rock-salt ZrC in Fm-3m, (001) surface, 9.4 Å film by GGA-PBE -> work function Φ 3.94 eV [experiment: ZrC (Fm-3m): work function = 3.8 eV]